Calculations on Zn2SSe (P3m1) (uniaxial [11-20] strain of +1.5%) with PET-OMat-S (machine-learned potential) (remark: without LO-TO splitting) yield a highest Γ-point phonon frequency of 282 1/cm.
Calculations on AuAgLi3Br5 (Imm2) with PBE+D3(BJ) (remark: without LO-TO splitting) yield a highest Γ-point phonon frequency of 277 1/cm.